First-principles data

We ran r2SCAN+rVV10 on a gain peak (mostly the antisymmetric C-H stretch of CH3 bonded to C) in the infrared difference spectrum (after less before, reacting groups only, field normal to the surface, 20 cm-1 line width) of the step O-SiMe3* + SiH2(NEt2)2 → O-SiH2(NEt2)* + SiMe3(NEt2) (earlier: SiMe3(NMe2) binds at O-H and loses NMe2 as HNMe2) on SiO2(101) (α-cristobalite, 4.9 single silanols/nm²) (1.6 nm² cell) (remark: such values missed their lab check in r2SCAN+rVV10; the product may have lower forms) and found that its ω_harm is 3107 cm⁻¹.